Task: estimate the binary-encounter-Bethe (BEB) theory on Hartree-Fock orbitals with an ωB97M-V threshold result for gaseous Ir(CO)2(NO) (name: dicarbonyl(nitrosyl)iridium) (remark: not checked against measurements).
Answer: total ionization cross section at an incident electron energy of 10 eV 0.168 Å²

Task: estimate the r²SCAN result for B on C's site next to Ga on Si's site in 4H-SiC (P63mc) (in its lowest form at each charge) (remark: not checked against measurements).
Answer: lowest of the three principal elastic dipole components, charge -1, Fermi level pinned to the VBM (positive = lattice dilation) 5.8 eV, intermediate principal value of the elastic dipole tensor (positive = expansive) for charge state -1, Fermi level at the VBM 13.7 eV and most positive principal value of the elastic dipole tensor for charge state -1, Fermi level pinned at the VBM (positive for an expansive defect) 18.3 eV

Q: What does optB86b-vdW on r2SCAN geometries give for Rh on N's site in Ti2N (P42/mnm) (remark: not checked against measurements)?
A: The dissolution energy of Rh with bulk Rh and N2 as reference states is 6.94 eV.

Q: What does r2SCAN with HSE06 band edges give for the point defect Pd_W in WO3 (P21/c) (remark: less sure for a partly filled d or f shell; the host's gap is unsure)?
A: The (-1/+1) thermodynamic transition level above the valence band edge is 1.27 eV, the (-1/+1) thermodynamic transition level below the conduction band edge is 1.83 eV, the (-2/-1) thermodynamic transition level above the valence band edge is 1.35 eV, the (-2/-1) thermodynamic transition level below the conduction band edge is 1.76 eV, the (-3/-2) thermodynamic transition level above the valence band edge is 2.43 eV and the (-3/-2) thermodynamic transition level below the conduction band edge is 0.68 eV.

Task: estimate the LAK on r2SCAN geometries result for an O atom (bonded to 1 In, 1 Ga and 1 Zn; 3.04 Å from the defect) at interstitial H (charge -1; as H on metal; nearest metals Zn at 1.7 Å, In at 2.0 Å, In at 2.8 Å, Zn at 3.1 Å and Ga at 3.4 Å) in amorphous In-Ga-Zn oxide (In:Ga:Zn = 1:1:2) (remark: such values missed their lab check; a learned potential made the glass; usually not the lowest form at this charge).
Answer: ¹⁷O quadrupolar coupling constant C_Q 3.99 MHz

Task: estimate the transition-state theory on RPBE//r2SCAN+rVV10 result for the etch step (*Si)2(*SiH)Si(NH2) + HF(g) + H2O(g) → (*Si)2SiF(NH2) + *SiH2 + H2O(g) (HF breaking the Si-Si dimer bond, with H2O as the proton's relay) on (100)-oriented silicon (2×1 surface, 1 NH2 + 1 H on each dimer, all NH2 on one side of the dimer row) (simulation cell of 1.18 nm²) (remark: r2SCAN+rVV10 missed its lab check on barriers).
Answer: log₁₀ of the surface reaction rate constant k (s⁻¹) from the adsorbed state at 25 °C -21.0, log₁₀ of the surface reaction rate constant k (s⁻¹) from the adsorbed state at 250 °C -6.4 and log₁₀ of the surface reaction rate constant k (s⁻¹) from the adsorbed state at 600 °C 1.4

Task: estimate the r2SCAN+rVV10//rev-vdW-DF2 result for TiCl4 adsorbed on Al-terminated Al3Ti(110) precovered with 3.6 CH3CH(CH2)CH3 per nm² (1.4 nm² cell) (remark: the same calculation in rev-vdW-DF2 missed its lab check on clean surfaces).
Answer: ΔE_ads (negative for stable adsorption) -0.59 eV

Task: estimate the HSE06-D3(BJ)//r2SCAN+rVV10 result for the ligand transfer F* + Sn(acac)2 → acac* + SnF(acac), which hands acac to a top Hf atom (originally bonded to 6 F) on HfF4 (100) (surface area of 1.52 nm² per cell) (remark: r2SCAN+rVV10 missed its lab check on barriers; a lower path may exist; no saddle was found).
Answer: reaction barrier with respect to the adsorbed reactant 0.54 eV